Computed values

Calculations on D024 ZrPd3 with r2SCAN+D3 yield a lattice parameter along the a axis of 5.611 Å and a cell length c of 9.229 Å. Measurements on ZrPd3 (P63/mmc) find a = 5.612, c = 9.232 Å (D0_24).
With SCAN, we obtain for D022 VAl3 a lattice parameter along the a axis of 3.746 Å and a cell length c of 8.241 Å. As measured, it has a = 3.78, c = 8.322 Å (tetragonal).